crystal & symmetry & system & theory & result & experiment \\
\hline
orthorhombic Rb$_2$MgClBr$_3$ & No. 71 & (100) facet, 5.0 Å film & r2SCAN+D3(BJ) & electron affinity 1.5 eV & - \\
tetragonal TiNbSb & No. 129 & - & DFT-PBEsol & density of states within about 0.2 eV of the Fermi level 0.596 states/eV per atom; shear modulus (Hill average) 82.30 GPa; Young's modulus (Hill average) 208.3 GPa; elastic constant C11 230.0 GPa; elastic constant C12 103.8 GPa; elastic constant C13 92.09 GPa & - \\
V2Pd & P4/nmm & - & DFT-PBEsol & volume 14 Å³/atom & - \\
rhombohedral lanthanum ferrite & - & - & SCAN & magnetic moment 1.0 μB/atom & LaFeO3 (orthorhombic perovskite, Pnma): saturation moment per atom 0.0088 μB (single crystal, in a saturating field, weak ferromagnetic moment of canted antiferromagnet) \\